When B$_{3}$Nb$_{3}$N$_{8}$ in P$\bar{6}$ (on the lattice of B3V3N8) is calculated with DFT (PBEsol), the mean distance to the nearest neighbour is 1.660 Å and the mean distance from the Nb site to its 4 nearest neighbours is 1.962 Å.
When Li$_{2}$Cd$_{2}$NP in R3m (+1.5% shear strain between [0001] and [11-20]) is calculated with DFT (PBEsol), the mean distance to the nearest neighbour is 2.321 Å, the shortest distance from Cd to its first shell of neighbours is 2.300 Å and the longest distance from Cd to its first shell of neighbours is 2.810 Å.
We ran r2SCAN meta-GGA on K2Se in Fm-3m (on the lattice of Rb2Se) and found that its mean distance to the nearest neighbour is 3.487 Å and its mean distance from the K site to its 4 nearest neighbours is 3.487 Å.
When copper(I) oxide in Pn$\bar{3}$m (+2.25% shear strain between [001] and [110]) is calculated with DFT (PBEsol), the mean distance to the nearest neighbour is 1.830 Å, the shortest distance from Cu to its first shell of neighbours is 1.829 Å and the longest distance from Cu to its first shell of neighbours is 1.831 Å.